Computed values

optB88-vdW predicts that CrVCSi [R3m] has a DOS within ~0.4 eV of EF of 0.949 states/eV per atom, a near-EF spin polarization of -4.97 % and a maximum local spin moment of 1.091 μB.